Computed values

According to LAK on r2SCAN geometries, an In atom (bonded to 6 O; 3.35 Å from the defect) at an O vacancy holding one H (charge +1; as H on metal; the missing O was bonded to 2 In, 1 Ga and 1 Zn; nearest metals Ga at 1.9 Å, In at 2.4 Å, In at 2.5 Å, Zn at 2.6 Å and In at 3.4 Å) in amorphous 3:1:1 indium-gallium-zinc oxide (remark: such values missed their lab check, which had only other elements; a learned potential made the glass) has a ¹¹⁵In NQCC (C_Q) of 242 MHz.
At the HSE06-D3(BJ)//r2SCAN+rVV10 level, the ligand transfer F* + Si(CH3)4 → CH3* + SiF(CH3)3, which hands CH3 to a top Zr atom (originally bonded to 5 F and 3 O) on fluorinated (-111) facet of m-ZrO2 carrying 18.0 F per square nanometre (surface unit cell of 1.33 nm²) (remark: not checked against measurements; other bonds change too; the starting site has a lower form; the surface is metastable, as it has a lower form) shows a reaction energy before product desorption, relative to the separated reactants of 0.02 eV.
According to PBE0-D3(BJ) on r2SCAN+rVV10 geometries, the reaction Si-O + HF → Si-F + H-O of one molecule with one Si-O bond in a-Si2N2O (a single 1.63 Å bond, picked for its low TS energy, between the attacked Si (bound to 3 O, 1 N) and the leaving O (bound to 2 Si, bond angle 122°)) (remark: a learned potential made the glass) has a calculated band gap at Γ of the host cell before the molecule is added of 5.91 eV and a calculated Γ–Γ gap of the periodic cell at the reactant-complex geometry of 5.92 eV.
At the r2SCAN level, an O vacancy with added H and F near the interface of amorphous Al2O3 on amorphous InGaZnO4 (0.7 Å into the amorphous InGaZnO4 from interface 2) (remark: one site in one model; one charge is only metastable; an unsure charge correction; the same calculation in HSE06 missed its lab check) shows a +2/0 CTL referenced to the VBM of amorphous InGaZnO4 of 2.59 eV.
According to LAK ΔSCF on r2SCAN geometries, the O atom (of those within 4 Å) whose 1s level changes most at an O vacancy holding one H (charge +1) in amorphous In-Ga-O with In:Ga = 3:1 (remark: not checked against measurements; a learned potential made the glass; some sites include a lasting rearrangement of the glass) has an O 1s ΔBE spread (1σ over 12 sites) of 0.34 eV.
According to rev-vdW-DF2, SiI3OCH(CH2N(CH3)2)(CH3) adsorbed on the mixed Ni/Si-terminated NiSi(111) surface (remark: this method missed its lab check) has an adsorbate binding energy (negative = attractive) of -1.80 eV and a formation energy (against CH4(g), NH3(g), H2O(g), SiH4(g), HI(g) and H2(g)) of -0.16 eV.
At the ωB97M-V//ωB97X-D3(BJ) level, the gas-phase ion-pair formation e⁻ + IrCp(CO)2 → IrCp(CO)⁻ + CO⁺ + e⁻ (remark: not checked against measurements) shows a thermochemical onset at 0 K of 15.50 eV.
According to RPBE + transition-state theory with r2SCAN vibrations, Al2Ti (Cmmm) (0.2 at.% excess Ti, with the a axis shorter than b) (remark: the same calculation in r2SCAN missed its lab check on diffusion in compounds; a lower path may exist) has an activation energy for net-transport (non-tracer) diffusion of whole formula units along the b axis at 300 °C of 2.77 eV, a lg(D_∥b/(cm²/s)) for net, non-tracer transport of complete formula units, T = 100 °C of -40.7, a lg(D_∥b/(cm²/s)) for net, non-tracer transport of complete formula units, T = 300 °C of -27.6 and a lg(D_∥b/(cm²/s)) for net, non-tracer transport of complete formula units, T = 400 °C of -24.0.
At the LC-ωPBE-D3(BJ)/SMD//B3LYP-D4 with no outer waters level, the reaction [Co(H2O)6]³⁺ + C3H4N2 ⇌ [Co(C3H4N2)(H2O)5]³⁺ + H2O in aqueous solution (ligand, in any protonation state: pyrazole) (remark: the same calculation in ωB97M-V/SMD missed its lab check; the method's mean absolute error on like measurements is 8.8 log units) shows a binding constant expressed as log10 K at 25 °C of 9.0.
According to a collision-limit estimate on ωB97M(2)//PBE0-D3(BJ), the gas-phase reaction ZrMe2 → ZrMe + Me (remark: not checked against measurements; a ground state's spin is unsure) has an upper bound on log10(k∞/s⁻¹) at 200 °C of -14.9, an upper bound on log10(k∞/s⁻¹) at 300 °C of -9.4 and an upper bound on log10(k∞/s⁻¹) at 400 °C of -5.5.
According to r2SCAN, interstitial Si in 4H-SiC (P63mc) (net spin 0 μB at charge +4 and 1 μB at charge +3, in a metastable form at charge +4) (remark: one charge is never the lowest (negative U); one charge would lose its carrier to a band) has a mass-weighted displacement ΔQ between charge states +4 and +3 of 0.98 amu^½ Å and a maximum atomic displacement between charge states +4 and +3 of 0.10 angstrom.
At the PBE0-D3(BJ) on r2SCAN+rVV10 geometries level, the reaction Si-O + H2O → Si-OH + H-O of one molecule with one Si-O bond in amorphous Zn2SiO4 (at one 1.66 Å bond picked as typical, with the attacked Si bonded to 4 O, and the leaving O to 2 Si and 1 Zn at angles of 120° and 121° to the bond) (remark: not checked against measurements; a learned potential made the glass; other bonds change too; the search is unsure in glasses with a metal; includes a lasting rearrangement of the glass) shows a reactant complex energy with respect to the isolated molecule and the empty glass of -0.03 eV.
According to r2SCAN, interstitial H at the (011) twin boundary in C54 TiSi2 (0.88 solute atoms per nm², with a the shortest axis and c the longest) has a nearest-neighbour H–Ti spacing (minimum) of 1.83 angstrom, a nearest-neighbour H–Si spacing (minimum) of 1.92 angstrom, a Bader charge on the hydrogen solute of -0.53 e and an expansion normal to the boundary relative to the clean boundary of 0.01 angstrom.
At the transition-state theory on rev-vdW-DF2//r2SCAN+rVV10 level, the etch step CH3F(g) → CH3 (on 3 Mo) + F (on 3 Mo) (CH3F breaking its C-F bond) on adsorbate-free Mo(110) (surface unit cell of 1.12 nm²) (remark: not checked against measurements; its electronic state is in doubt) shows a log10 k_ads→TS (s⁻¹) at 25 °C, adsorbed state as reactant of 2.0, a log10 k_ads→TS (s⁻¹) at 250 °C, adsorbed state as reactant of 6.4 and a log10 k_ads→TS (s⁻¹) at 600 °C, adsorbed state as reactant of 8.9.
According to PBE0-D3(BJ), gaseous Zr(NMe2)3(StBu) has a shortest Zr-N bond in the coordination sphere of the central atom of 2.019 angstrom, a largest Zr-N separation between central Zr and a ligand N of 2.032 angstrom, a distance from the central Zr to the ligand S atom of 2.495 angstrom, an intrinsic atomic orbital partial charge on the central zirconium of 1.28 e and an atoms-in-molecules (AIM) charge of the central Zr atom of 2.31 e.
According to ωB97M-V//ωB97X-D3(BJ), the gas-phase ion-pair formation e⁻ + ZnPh → Zn⁺ + Ph⁻ + e⁻ (remark: not checked against measurements) has a thermochemical onset at 0 K of 9.34 eV.
According to HSE06 on r2SCAN geometries, 3C-SiC (F-43m) with Ga on 3.7% of the C sites (1.8×10²¹ cm⁻³) (periodic array of neutral dopants, at the undoped r2SCAN lattice, no spin-orbit coupling) (remark: not checked against measurements; the valence band edge is ill-defined) has a ΔE_VBM (doped − undoped, lowest sublevel, maj. spin) of -0.264 eV, a spectral weight of the lowest level of the split valence band edge (majority spin) of 74 %, a shift of the second-lowest majority-spin VBM-derived level upon doping of 1.455 eV and a VBM spectral weight in the second lowest of its split levels (majority spin) of 21 %.
At the DD-PBE0 on HSE06 geometries level, interstitial carbon (C_i) in cubic diamond (C) (charge -1, spin 1/2, about C2v symmetry, nucleus: C with 4 C at 1.52 to 1.55 Å, 2.45 Å from the atom with the most spin, mean of 2 alike) shows a carbon-13 contact hyperfine coupling of 16.4 MHz, an axial component b of the carbon-13 hyperfine tensor (A∥ = a + 2b) of 1.20 MHz and a spin-up minus spin-down electron count in the atom's Voronoi cell of 0.004 electrons.
At the optB88-vdW//rev-vdW-DF2 level, C2(ads) → 2 C(ads) on Al3Sc(111) (Al/Sc termination) (remark: the same calculation in rev-vdW-DF2 missed its lab check; the surface itself rearranges) shows a transition-state energy relative to the adsorbed reactant of 1.29 eV.
At the r2SCAN+rVV10 level, the band of the twist of CH2 bonded to C and N (mixed with the wag of CH2 bonded to C and N; the higher in wavenumber of 2 such; 2 modes per cell) at the reacting site after the step O-H* + Hf(NEtMe)4 → O-Hf(NEtMe)3* + HNEtMe on α-cristobalite SiO2(101) slab bearing 4.9 single silanols (≡Si-OH) per square nanometer of surface (1.6 nm² supercell) (remark: not checked against measurements; the product may have lower forms) shows an infrared intensity I_⊥ (per cell, field perpendicular to the surface plane) of 7.8 km/mol.
According to HSE06 ΔSCF on r2SCAN+rVV10 geometries, a surface O atom (bonded to H and 3 Mg, and to Hf of the adsorbate; 0.2 Å above the adsorbate-free surface's top heavy atom; one of 2 alike) beside the adsorbed product of the step O-H* + HfCl4 → O-HfCl3* + HCl on (111) facet of MgO, hydroxylated to 13.1 bridging OH per nm² (surface coverage 1.09 nm⁻²) (remark: its lab check passed, but had no case like this; the product may have lower forms) has an O 1s BE (vs. E_vac of the adsorbate-free surface, one-point calibration to experiment) of 534.57 eV and an O 1s binding energy shift relative to the substrate peak of 2.48 eV.
According to PBEsol (partly with r2SCAN force constants) + T-matrix and Boltzmann transport, the silicon interstitial (Si_i) in zincblende BP (F-43m, No. 216) (charge state +2, free-carrier scattering neglected, defect concentration 1 × 10²⁰ cm⁻³) (remark: the same calculation in r2SCAN missed its lab check on dopants that give free carriers; from a small supercell, whose images affect the defect strongly; the force constants are rough) has an average defect scattering rate of 1.5 THz phonons from the force-constant difference alone of 0.080 ns⁻¹, an average defect scattering rate of 2 THz phonons from the force-constant difference alone of 0.26 ns⁻¹, an average defect scattering rate of 3 THz phonons from the force-constant difference alone of 1.5 ns⁻¹, an average defect scattering rate of 4 THz phonons from the force-constant difference alone of 5.6 ns⁻¹, an average defect scattering rate of 6 THz phonons from the force-constant difference alone of 63 ns⁻¹ and an average defect scattering rate of 8 THz phonons from the force-constant difference alone of 120 ns⁻¹.
According to r2SCAN, an O atom (bonded to 1 Ga and 2 Zn; 3.73 Å from the defect) at interstitial H (charge -1; as a hydroxyl; nearest metals Ga at 2.4 Å, Ga at 2.5 Å, Zn at 2.5 Å, Zn at 3.2 Å and In at 3.4 Å) in low-density a-InGaZnO4 model with ρ = 4.75 g·cm⁻³ (remark: such values missed their lab check; a learned potential made the glass; metals trap two of the electrons, and in HSE06 such forms are almost never as stable as charge +1; includes a lasting rearrangement of the glass) has a ¹⁷O quadrupolar coupling constant C_Q of 5.51 MHz and a η (EFG) of 0.18.
At the LAK on r2SCAN geometries level, an In atom (bonded to 5 O; to 6 O without the defect; 3.13 Å from the defect) at an O vacancy (charge +2; the missing O was bonded to 2 Ga and 1 Zn; nearest metals Zn at 2.1 Å, Ga at 2.3 Å, Ga at 2.8 Å, Zn at 3.1 Å and In at 3.1 Å) in amorphous 2:1:2 indium-gallium-zinc oxide (remark: such values missed their lab check, which had only other elements; a learned potential made the glass) shows a ¹¹⁵In NQCC (C_Q) of -260 MHz.